DFT results

[ωB97X-D3(BJ)] gaseous MoCl2, name: molybdenum dichloride: zero-point vibrational energy (ZPVE) = 0.055 eV
[r2SCAN+rVV10] pyridine adsorbed on amorphous SiO2 with 4.1 Si-CH3 per nm², coverage 0.69 per nm², intact (remark: not checked against measurements; one small patch, and a learned potential made the glass): ΔE_ads (negative means binding) = -0.62 eV
[DFT-r2SCAN] one added water molecule (whole or as two hydroxyls) in amorphous In2O3, at a site beside a void where it rests at charge 0 as two hydroxyls, with O bonded to In at 2.18 Å, In at 2.22 Å, In at 2.27 Å, and O bonded to In at 2.19 Å, In at 2.20 Å, In at 2.35 Å, Fermi level at the conduction band minimum, against water vapour (remark: a learned potential made the glass; not checked against measurements, and a related check on crystals missed; without dispersion; one site in one model): formation energy of the defect in the 0 charge state = -1.05 eV
[CCSD(T)//ωB97X-D3(BJ)] dissociative ionization of gaseous HI by electron impact to give I + H⁺ + 2 e⁻ (remark: not checked against measurements): thermochemical threshold at 0 K = 16.56 eV
[harmonic transition-state theory on r2SCAN+rVV10//rev-vdW-DF2] the reaction CH2CH* → CH2C* + H* on Si-terminated NiSi2(111) (remark: the same calculation in rev-vdW-DF2 missed its lab check on barriers): 200 °C forward rate constant, log10(k/s⁻¹) = -3.0, 300 °C forward rate constant, log10(k/s⁻¹) = -0.4, 400 °C forward rate constant, log10(k/s⁻¹) = 1.4, log10 of the site-normalized backward rate constant in s⁻¹ at unit coverages, 300 °C = 5.3
[DFT-r2SCAN] amorphous oxide with a metal composition of In:Ga:Zn = 1:2:1, O atom (bonded to 2 Ga and 1 Zn; 3.34 Å from the defect) at an O vacancy holding one H (charge -1; as H on metal; the missing O was bonded to 3 In and 1 Ga; nearest metals Ga at 2.3 Å, In at 2.3 Å, In at 2.4 Å, In at 2.5 Å and Zn at 3.1 Å) (remark: not checked against measurements; a learned potential made the glass; it may ionize in a larger cell; metals trap two of the electrons, and in HSE06 such forms are almost never as stable as charge +1; includes a lasting rearrangement of the glass; without the cell's charged background, about 0.2 eV higher per unit of positive charge; with the core hole its sign may differ): O 1s binding energy shift in the initial-state approximation, relative to the O mean in the pristine film = -0.57 eV, change in the atom's initial-state O 1s binding energy on introducing the defect = 0.06 eV
[binary-encounter-Bethe (BEB) theory on Hartree-Fock orbitals with an ωB97M-V threshold] gaseous MoPhF5, name: pentafluoro(phenyl)molybdenum (remark: not checked against measurements; Hartree-Fock's electronic state may differ from DFT's): total electron-impact ionization cross section at 70 eV = 18.0 Å², total electron-impact ionization cross section at 100 eV = 18.7 Å², total electron-impact ionization cross section at 200 eV = 16.3 Å², total electron-impact ionization cross section at 500 eV = 10.3 Å², total electron-impact ionization cross section at 1000 eV = 6.49 Å²
[ωB97X-D3(BJ)] gaseous Mo(CO)⁺, sextet, cation of: carbonylmolybdenum: zero-point vibrational energy (ZPVE) = 0.193 eV
[r2SCAN-D4//PBE0-D3(BJ)] gas-phase reaction TaCl5 + NH3 → TaCl4(NH2) + HCl (remark: not checked against measurements; the barrier from the reactants' complex may be much higher): HTS − ΣH(separated reactants) at 298 K, one step = 20.9 kJ mol⁻¹
[PBEsol ΔSCF on r2SCAN+rVV10 geometries] clean NiAl(110) surface, surface Al atom (bonded to 6 Ni and 2 Al, and to F of the adsorbate; 0.3 Å above the adsorbate-free surface's top heavy atom) beside reacted hexafluorobutadiene (split into 2 × F (on Al) and C4F4 (on Al and Ni)), coverage 1.08 per nm² (remark: its lab check passed, but had no case like this; other products may be lower): Al 2p3/2 binding energy shift relative to the substrate peak = 0.16 eV
[RPBE] bcc Mo(110) / 7 atomic planes of N-terminated rock-salt TiN(111) / fcc Cu(111) junction, listed from the bottom up, matched at 10:9:12 surface cells, strained by up to 1.9%, each crystal's close-packed rows turned from the last one's by 0° then 29° (remark: the same calculation in r2SCAN missed its lab check; an idealized interface): Wa(TiN on bottom Mo) = 3.94 J m-2, interface work of adhesion, TiN/top Cu = 1.12 J m-2
[DFT-r2SCAN] amorphous Ga-Zn oxide (Ga:Zn = 1:5), Zn atom (neighbours O at 1.98, 2.00 and 2.06 Å; H at 1.67 Å; nearest metal Zn at 2.88 Å; 1.67 Å from the defect) at an O vacancy holding one H (charge -1; as H on metal; the missing O was bonded to 1 Ga and 2 Zn; nearest metals Zn at 1.8 Å, Zn at 2.1 Å, Zn at 2.7 Å, Zn at 2.7 Å and Ga at 2.9 Å) (remark: such values missed their lab check; a learned potential made the glass; metals trap two of the electrons, and in HSE06 such forms are almost never as stable as charge +1): C_Q(⁶⁷Zn) = 10.8 MHz, electric-field-gradient (EFG) asymmetry η = 0.63
[LAK on r2SCAN geometries] amorphous InGaZnO4, Ga atom (bonded to 4 O; 3.73 Å from the defect) at an O vacancy holding one H (charge -1; as H on metal; the missing O was bonded to 2 In, 1 Ga and 1 Zn; nearest metals Zn at 1.6 Å, Ga at 2.2 Å, In at 2.4 Å, Ga at 3.1 Å and In at 3.3 Å) (remark: such values missed their lab check; a learned potential made the glass; metals trap two of the electrons, and in HSE06 such forms are almost never as stable as charge +1): ⁷¹Ga NMR quadrupolar coupling parameter C_Q = 21.3 MHz
[r2SCAN+rVV10] a 6-atom Au cluster on monolayer 1T-HfS2, lowest form found, unreacted with the surface (remark: this method missed its lab check): excess energy per atom relative to the bulk metal = 1.31 eV, binding energy per atom relative to free atoms (positive = bound) = 2.51 eV, dissociation energy into adsorbed 4-atom and 2-atom clusters = 1.79 eV, dissociation energy into adsorbed 3-atom and 3-atom clusters = 1.64 eV
[DFT-r2SCAN] Al (Fm-3m), isolated 0.69 nm thick (111) slab, 3 atomic layers, with 7.3 N atoms/nm² adsorbed in an ordered layer on the top face: Fermi-level DOS normalized per conductor atom = 0.345 states/(eV atom)
[r2SCAN ΔSCF] TiN(001)/a-Al2O3/TiN(001) stack with 5.2 extra O atoms per nm², O atom (bonded to 4 Al at 1.82 to 2.14 Å; 4.6 Å from the defect's centre; 4.0 Å into the amorphous Al2O3 from the electrode's outer plane) at an O vacancy (1.9 Å into the amorphous Al2O3 from the electrode's outer plane) in a stack (remark: atoms' shifts narrowly missed their lab check; one small model of the interface; the stack has a lower, rebuilt form; the oxide's binding energies are probably too high): O 1s core-electron binding energy (CEBE) from the Fermi level, with one-line calibration to experiment = 531.60 eV
[r2SCAN on r2SCAN+rVV10 geometries] 2H-WSe2 (space group P63/mmc) doped with 2.0×10²¹ cm⁻³ nitrogen occupying 6.25% of the selenium sites, bulk layered crystal, periodic array of neutral dopants, at the undoped r2SCAN+rVV10 lattice, no spin-orbit coupling (remark: not checked against measurements; its carriers are neither clearly free nor bound): energy of the lowest split conduction-band-edge level in the doped crystal relative to the undoped edge = 0.097 eV, spectral weight of the lowest CBM-derived level = 43 %, dopant-induced shift of the second-lowest CBM sublevel = 0.272 eV, Bloch spectral weight of the next-to-lowest level of the split CB edge = 19 %, energy shift upon doping of the third-lowest level of the split conduction band minimum = 0.367 eV, spectral weight of the third-lowest level into which the conduction band edge splits = 14 %
[transition-state theory on rev-vdW-DF2//r2SCAN+rVV10 (no better than guessing on published processes)] bare Mo(110) versus amorphous Si3N4 with 4.3 NH2 and 4.3 NH per nm², initial uptake of MoO2Cl2 after the inhibitor CF3COOH (100 Pa; a full layer wherever it stays), precursor at 10 Pa (remark: this method missed its lab check on sticking probabilities; first steps on ideal surfaces, not a film's selectivity; one patch of a glass that a learned potential made; the limits are for a further step that takes 1 s or no time; the slab has a lower form; this approach missed its lab check on selectivity; uptake on Mo(110) is rough; uptake on Si3N4 may be too high): lower limit of log10 of the uptake-rate ratio Mo(110)/Si3N4 at 250 °C = 4.1, lower limit of log10 of the uptake-rate ratio Mo(110)/Si3N4 at 400 °C = 0.1, maximum log10 ratio of uptake rates, Mo(110) over Si3N4, at 250 °C (upper bound) = 12.0, maximum log10 ratio of uptake rates, Mo(110) over Si3N4, at 400 °C (upper bound) = 10.3
[PBE0-D3(BJ)] gaseous [Mg(OH)2]2: molecular dipole = 0.01 D, HOMO eigenvalue = -7.47 eV, theoretical ΔE_HOMO-LUMO = 6.32 eV, E_ZPE = 141.9 kJ mol⁻¹, standard molar entropy at 298 K = 403 J/(mol K), harmonic vibrational frequency of the most intense IR band = 779 cm^-1
[DFT-r2SCAN] one hydrogen atom per cell adsorbed on MnP-type PdSi(010), 137 Å² surface cell (remark: not checked against measurements): k∥-conserving fraction of electron reflection = 0.74, electron band-switching probability on reflection = 0.44
[transition-state theory on RPBE//r2SCAN+rVV10] strained Si(001)-2x1:H (−3.0% in-plane, negative for compression), reaction SiCl2(g) + H* → SiHCl2* (insertion in a surface bond) at a surface Si atom, 2.22 nm² cell (remark: not checked against measurements): log10 of the reaction rate per free site in s⁻¹ from the gas at 1 Torr and 400 °C = -5.2, log10 of the reaction rate per free site in s⁻¹ from the gas at 1 Torr and 600 °C = -3.6, log10 of the reaction rate per free site in s⁻¹ from the gas at 1 Torr and 800 °C = -2.6, log10 of the reaction rate per free site in s⁻¹ from the gas at 1 Torr and 1000 °C = -1.8
[LAK on r2SCAN geometries] amorphous oxide with a metal composition of In:Ga:Zn = 3:1:2, O atom (bonded to 2 In and 1 Ga; 3.04 Å from the defect) at an O vacancy holding one H (charge -1; as H on metal; the missing O was bonded to 4 In; nearest metals In at 1.9 Å, In at 2.0 Å, In at 2.3 Å, In at 2.3 Å and Ga at 3.5 Å) (remark: such values missed their lab check; a learned potential made the glass; metals trap two of the electrons, and in HSE06 such forms are almost never as stable as charge +1): ¹⁷O quadrupole coupling C_Q (eQV_zz/h) = 3.92 MHz
[HSE06 on r2SCAN geometries] amorphous In-Ga-Zn oxide (In:Ga:Zn = 2:2:1), O atom (bonded to 2 Ga and 2 Zn; 3.25 Å from the defect) at interstitial H (charge +1; as a hydroxyl; nearest metals Ga at 2.4 Å, Zn at 2.6 Å, In at 2.7 Å, Ga at 2.8 Å and In at 2.9 Å) (remark: such values missed their lab check; a learned potential made the glass): ¹⁷O quadrupole coupling C_Q (eQV_zz/h) = -2.70 MHz
[DFT-r2SCAN] near-interfacial V_O in an amorphous Al2O3/In3GaZn2O8 bilayer, both layers amorphous, 4.2 Å into the amorphous In3GaZn2O8 from interface 2, at a site bonded to 3 In (remark: one site in one model; one charge is only metastable; the defect moves or rebonds away from this site; not converged with the cell's size; a lower structure may be missing; the same calculation in HSE06 missed its lab check): Et − Ev (+2/+1), a-In3GaZn2O8 = 2.57 eV
[r2SCAN ΔSCF on HSE06 geometries] SiO2-covered 4H-SiC(11-20), Si atom (bonded to 1 O at 1.67 Å and 3 C at 1.81 to 1.92 Å; 1.8 Å from the defect's centre; 0.8 Å into the 4H-SiC from the interface) at a C dangling bond (backed by three Si) (charge -1; 0.8 Å into the 4H-SiC from the interface) in a stack (remark: atoms' shifts narrowly missed their lab check; one small model of the interface; the frozen core made Si's shifts 12% too large in test molecules): Si 2p chemical shift relative to the same atom in the absence of the defect = -1.02 eV
[r2SCAN with HSE06 band edges + a polaron self-interaction correction] ζ-Nb2O5, B interstitial (B_i) (remark: a lower state may be missing; the host's gap is unsure): (3+/2+) CTL above the VBM = 3.33 eV, (3+/2+) CTL below the CBM = 0.73 eV
[DFT-r2SCAN] molybdenite (MoS2) (P6_3/mmc), substitutional Ta impurity at the Mo site paired with a substitutional N impurity at the S site (Ta_Mo–N_S), 2H polytype, at the measured lattice, charge 0, Cs symmetry, local vibrational mode: the 2nd highest of 4: Δω_harm (¹⁴N → ¹⁵N at the defect N) = -18.1 cm^-1
[ωB97M-V//ωB97X-D3(BJ)] ligand-exchange pathway from SiH2I2 + Zn(C2H5)2 to SiHI2CH2CH3 + ZnH(C2H5) in the gas phase (remark: not checked against measurements): molar reaction enthalpy ΔrH at T = 298 K = -46.2 kJ mol⁻¹, free enthalpy of reaction ΔrG at 100 °C and 1 bar = -42.6 kJ mol⁻¹, free enthalpy of reaction ΔrG at 200 °C and 1 bar = -42.1 kJ mol⁻¹, free enthalpy of reaction ΔrG at 300 °C and 1 bar = -41.6 kJ mol⁻¹, free enthalpy of reaction ΔrG at 400 °C and 1 bar = -41.3 kJ mol⁻¹
[scalar-relativistic r2SCAN] single gas-phase pair of neutral C and N atoms, lowest electronic state found, spin-unrestricted: 2M_S at R = 0.25 Å = 1, 2M_S at R = 0.3 Å = 1, 2M_S at R = 0.35 Å = 1, 2M_S at R = 0.4 Å = 1, 2M_S at R = 0.45 Å = 1, 2M_S at R = 0.5 Å = 1
[transition-state theory on r2SCAN+rVV10] OH-terminated amorphous HfO2 (6.7 OH nm⁻²), reaction O-H* + HfI4 → O-HfI3* + HI at a full inhibitor layer of butylphosphonic acid (bound by BuPO3H2 + OH* → PC4H10O3* + H2O; 3.3 per nm²), less one molecule per cell,, 1.19 nm² cell, gas at 10 Pa (remark: not checked against measurements; from a constrained structure, not a true saddle; one patch of a glass that a learned potential made; the products lie above the transition state; with estimated vibrations): log10(r_net / s⁻¹) per site at 150 °C, competing reactions neglected = 0.4, log10(r_net / s⁻¹) per site at 250 °C, competing reactions neglected = 2.8, log10(r_net / s⁻¹) per site at 350 °C, competing reactions neglected = 2.6
[rev-vdW-DF2] adsorbed CH3C on the (111) surface of platinum, 1.29 nm² cell (remark: a forced packing, past saturation): E_f per adsorbate at 14.8 nm⁻² (average, referenced to CH4(g) and H2(g)) = 3.72 eV
[r2SCAN-D4/SMD//B3LYP-D4] the aqueous cleavage of the Si-N bond of Si(OH)3-NHBH2 (a cluster model of SiBN) by H3PO4, 3 further explicit waters, etchant at 1 mol/L, an alternative to the lowest path found, associative path (remark: this method missed its lab check; ωB97M-V's Si-N barriers are far below those from measured etch rates): Gibbs free energy of activation ΔG‡ at 25 °C for the greatest climb from the reactants or any previously reached minimum = 91.2 kJ mol⁻¹